GaCrS₃ [Pnma] | r2SCAN | b-axis hole effective mass: 0.98 m_0 | hole effective mass along a: 5.4 m_0 | c-axis hole effective mass: 19 m_0
Mg₂UTeO₈ [Cmmm] | r2SCAN | c-axis hole effective mass: 1.3 m_0 | hole effective mass along a: 3.2 m_0 | b-axis hole effective mass: 3.7 m_0
Sn2O(CN2) [Pccn] | r2SCAN | b-axis hole effective mass: 0.47 m_0 | hole effective mass along a: 0.67 m_0 | c-axis hole effective mass: 1.1 m_0
BaRhTeO₆ [P312] | r2SCAN | valence-band hole effective mass within the ab plane: 33 m_0 | c-axis hole effective mass: 20 m_0
C₅H₉NO₅Rh [P-1] | r2SCAN+rVV10 | hole eff. mass (15° from [101]): 48 m_0
RbNaHfF₆ [P-31c] | r2SCAN | valence-band hole effective mass within the ab plane: 43 m_0 | c-axis hole effective mass: 30 m_0
titanium dioxide (TiO₂) [I4/mmm] | r2SCAN | valence-band hole effective mass within the ab plane: 0.98 m_0 | c-axis hole effective mass: 4.3 m_0 [observed: TiO2 (anatase, I41/amd): hole mass 0.8 m_e]
AcAlTeO₆ [P-31c] | r2SCAN | valence-band hole effective mass within the ab plane: 2.7 m_0 | c-axis hole effective mass: 4.5 m_0
NH4NaS [R-3m] | r2SCAN+rVV10 | valence-band hole effective mass within the ab plane: 4.6 m_0 | c-axis hole effective mass: 3.9 m_0
Y10Ta4O25 [Pm] | r2SCAN | b-axis hole effective mass: 4.0 m_0 | hole effective mass along a: 4.9 m_0
Lu₄Zr₃O₁₂ [P-1] | r2SCAN | hole eff. mass (26° from [11−1]): 8.3 m_0 | hole eff. mass (12° from [111]): 14 m_0 | hole eff. mass (20° from [1−10]): 18 m_0
CsTi₂(PO₃F)₂(PO₄)F₂ [P2/c] | r2SCAN | c-axis hole effective mass: 2.2 m_0 | b-axis hole effective mass: 3.5 m_0
MgScGaCl6 [P-31c] | r2SCAN+rVV10 | valence-band hole effective mass within the ab plane: 1.0 m_0 | c-axis hole effective mass: 0.68 m_0
K₂Sn₃Cl₈ [C2/m] | r2SCAN+rVV10 | b-axis hole effective mass: 2.8 m_0 | hole eff. mass (26° from [101]): 11 m_0 | hole eff. mass (14° from [10−1]): 30 m_0
cobalt phosphosulfide (CoPS) [Pmn2₁] | r2SCAN | hole effective mass along a: 0.34 m_0 | b-axis hole effective mass: 0.37 m_0 | c-axis hole effective mass: 0.73 m_0
BaSr₃O₄ [Cmmm] | r2SCAN | c-axis hole effective mass: 1.1 m_0 | hole effective mass along a: 1.3 m_0 | b-axis hole effective mass: 5.9 m_0